Zn2AlSbSe2 (Pmn21) by r2SCAN+rVV10 -> mass density 4.93 g/cm3, E<sub>coh</sub> 3.16 eV atom⁻¹
Sc3TaC2 (R-3m) by DFT (r2SCAN) -> mass density 5.81 g/cm3, formation energy with respect to competing phases -7 meV per atom, E<sub>coh</sub> 6.49 eV atom⁻¹, Fermi-level density of states 0.51 per eV per atom
K2Nb2O5 (P4/mmm) by DFT (r2SCAN) -> calculated band gap E<sub>g</sub> 0.00 eV
BeAlB (F-43m) by DFT (PBEsol) -> thermal pressure coefficient at 300 K (PBEsol) 3.68 MPa/K, magnitude of the PBEsol mean coefficient of linear thermal expansion α<sub>L</sub> at 300 K 8.9 10⁻⁶/K